ZrCdGa2 (P4/mmm), at 1.5 GPa | PBEsol (remark: without LO-TO splitting) | maximum zone-center phonon frequency (no LO-TO splitting) 222 1/cm
MgAg2Al2 (C2/m, no. 12), biaxially strained by +2.4% in the (001) plane | EAM (force field) (remark: doubtful: it relaxed to a cell whose proportions differ from the given one's by over 8%; without LO-TO splitting) | maximum zone-center phonon frequency (no LO-TO splitting) 230 1/cm
ScMoN3 (Ama2, no. 40), biaxially strained by +4.5% in the (100) plane | r²SCAN (remark: without LO-TO splitting) | maximum zone-center phonon frequency (no LO-TO splitting) 901 1/cm
CuRh3 (I4/mmm, no. 139) | optPBE-vdW (remark: without LO-TO splitting) | maximum zone-center phonon frequency (no LO-TO splitting) 237 1/cm
Sb3AlN3P (P3m1, no. 156) | PBEsol (remark: without LO-TO splitting) | maximum zone-center phonon frequency (no LO-TO splitting) 637 1/cm
Sr3TiAl2O9 (P-3m1, no. 164), biaxially strained by +1% in the (0001) plane | MACE-MPA-0 (machine-learned potential) (remark: without LO-TO splitting) | maximum zone-center phonon frequency (no LO-TO splitting) 658 1/cm
PtAl5 (P-3m1, no. 164) | LDA (remark: without LO-TO splitting) | maximum zone-center phonon frequency (no LO-TO splitting) 360 1/cm
hexagonal WC (P-6m2), +3% biaxial strain in the (11-20) plane | AM05 (remark: without LO-TO splitting) | maximum zone-center phonon frequency (no LO-TO splitting) 596 1/cm